Calculated properties

DFT-r2SCAN run on (100) Li2WReN4 surface [Pmma] finished: workfunction = 2.93 eV
DFT-r2SCAN run on FeSi [Pnma] finished: E_f = -0.18 eV/atom; vs experimental value: FeSi (P213): formation enthalpy -19 kcal/mol (298 K)
r²SCAN+rVV10 run on HgCd2Te3 [Cc] finished: magnetization M = 0.00 Bohr magnetons per atom
r²SCAN+rVV10 run on Rb2As2P [Fmmm] finished: density ρ = 3.49 g/cc, signed distance to the hull of all other phases (positive above) = 20 meV/atom, cohesive energy = 2.79 eV/atom
DFT-PBEsol run on SrScHf2N4 [R-3m] finished: E_f = -1.78 eV/atom
DFT-r2SCAN run on half-Heusler TiCoAs [F-43m] finished: density ρ = 7.00 g/cc, signed distance to the hull of all other phases (positive above) = -153 meV/atom, cohesive energy = 4.95 eV/atom
PBE0 run on MnSc14HfO24 [P-1] (remark: the magnetic order is undecided) finished: magnetization M = 0.12 Bohr magnetons per atom
r²SCANh run on YTaN2 [P6_3/mmc] finished: E_f = -1.65 eV/atom
DFT-r2SCAN run on Ti2Pd4Zn [I4/mmm] finished: E_f = -0.63 eV/atom
DFT-r2SCAN run on Ni10Pt9H2 [R-3m] (remark: the magnetic order is undecided) finished: magnetization M = 0.34 Bohr magnetons per atom
DFT-r2SCAN run on bismuth orthoborate (BiBO3) [P2_1/c] finished: modulus of rigidity (G) = 28 GPa, tensile modulus = 73 GPa
DFT-r2SCAN run on LuHf2Pt3Sn2Bi [C2221], (100) surface finished: γ_surf = 1.54 J m-2
DFT-r2SCAN run on dysprosium iodate (Dy(IO3)3) [P2_1/c] finished: E_f = -1.07 eV/atom; vs experimental value: Dy(IO3)3 (phase not stated): formation enthalpy -329 kcal/mol (298 K)
r²SCAN+rVV10 run on BaCuInS3 [Cm], (211) surface finished: γ_surf = 0.50 J m-2
DFT-r2SCAN run on LuAP (LuAlO3) [P6_3cm] finished: density ρ = 7.39 g/cc, signed distance to the hull of all other phases (positive above) = 69 meV/atom, cohesive energy = 6.81 eV/atom; vs experimental value: LuAlO3 (perovskite, Pnma): density 8.3 g/cm³ (single crystal, Ce-activated)
r²SCAN+U+rVV10 run on (100) Tl2Ti5O11 surface [P2_1/m] finished: γ_surf = 0.09 J m-2
DFT-HSE06 run on InPa3O8 [R-3m] finished: theoretical lowest direct bandgap = 1.54 eV
DFT-r2SCAN run on RuOF2 [C2/c] (remark: with most of the surface rearranged) finished: average surface energy γ_avg of the Wulff particle = 0.99 J m-2, fractional area of the dominant set of symmetry-equivalent faces on the Wulff polyhedron = 34 %, Wulff shape flatness = 1.01
HSEsol run on In8Ga24BiP31 [R3m] finished: magnetization M = 0.00 Bohr magnetons per atom
DFT-r2SCAN run on GaZrF7 [P21] finished: modulus of rigidity (G) = 58 GPa, tensile modulus = 137 GPa
DFT-r2SCAN run on Sc4SeS4 [I4/m] finished: modulus of rigidity (G) = 56 GPa, tensile modulus = 137 GPa
DFT-r2SCAN run on MnFeCo2 [P4/mmm] finished: E_f = -0.20 eV/atom
r²SCAN+U run on LiZn7Ni7AlO16 [R3m] finished: incompressibility = 194 GPa
DFT-r2SCAN run on ZnBeTe2 [Pmn2_1] finished: incompressibility = 54 GPa